[r2SCAN ΔSCF] amorphous InGaZnO4 of low density (4.75 g/cm³), Zn atom (with a share of the trapped electrons; neighbours O at 1.96 and 1.97 Å; nearest metal Ga at 2.40 Å; 4.02 Å from the defect) at an O vacancy holding one H (charge -1; as H on metal; the missing O was bonded to 1 Ga and 3 Zn; nearest metals Ga at 1.7 Å, Zn at 1.8 Å, Zn at 2.1 Å, Ga at 3.7 Å and In at 3.7 Å) (remark: not checked against measurements; a learned potential made the glass; it may ionize in a larger cell; metals trap two of the electrons, and in HSE06 such forms are almost never as stable as charge +1; without the cell's charged background, about 0.2 eV higher per unit of positive charge): core-electron binding energy shift ΔCEBE of Zn 2p from the Zn mean in the defect-free film = -0.24 eV